[r2SCAN] Ni4Rh2Pt3 (C2/m): D(EF) = 0.95 per eV per atom
[r2SCAN] Mg2ZnAl (Cm): D(EF) = 0.37 per eV per atom